At the HSEsol level, monoclinic Cd3Hg2S3Se2(100) surface [C2] (18.8-Å-thick slab) shows a computed E_g (direct) of 1.507 eV.

At the hybrid DFT (HSE06) level, trigonal BaCa2Br6(11-20) surface [P-31m] (11.0-Å-thick slab) shows a computed E_g (direct) of 5.488 eV.